First-principles data

Formula, Space group, Case, Functional, Lowest optical phonon at the zone centre (negative if imaginary) [cm⁻¹]
ordered AlP0.25As0.75, "P-43m, No. 215", uniaxially strained by +1% along [001], DFT (PBEsol), 94.71